DFT results

Calculations on Ag on Hf's site in monoclinic HfO2 (P21/c) (net spin 1 μB at charge -2 and 0 μB at charge -3) with HISS (remark: such values missed their lab check) yield a PL band width W(0 K) for electron capture by the -2 state of 0.51 eV.
Calculations on interstitial Au in 4H-SiC (P63mc) (net spin 1 μB at charge 0 and 0 μB at charge -1, in a metastable form at charge 0) with r2SCAN meta-GGA (remark: one charge is never the lowest (negative U); such values missed their lab check) yield a free-to-bound emission linewidth at 0 K (hole capture in charge state -1) of 0.36 eV.
Calculations on Sb on Si's site next to interstitial H in diamond cubic Si (Fd-3m) (net spin 0 μB at charge +2 and 1 μB at charge +1) with HISS (remark: one charge is never the lowest (negative U); the pair isn't bound at some charges; such values missed their lab check) yield a PL band width W(0 K) for electron capture by the +2 state of 0.11 eV and a free-to-bound emission linewidth at 0 K (hole capture in charge state +1) of 0.11 eV.
Calculations on an interstitial Pt atom in β-silicon nitride (total magnetization (μB): 1 for q = -1, 0 for q = -2) with DD-r2SCAN (remark: one charge is never the lowest (negative U); such values missed their lab check) yield a PL band width W(0 K) for electron capture by the -1 state of 0.61 eV and a free-to-bound emission linewidth at 0 K (hole capture in charge state -2) of 0.59 eV.